Calculated properties

## Th$_4$Si$_3$GeSe$_4$ (C2/m, No. 12)
r2SCAN meta-GGA results
remark: doubtful: the cell and its end members may not have kept one structure
energy of mixing from ThSiSe and ThGeSe in the I4/mmm structure: 1.417 meV/atom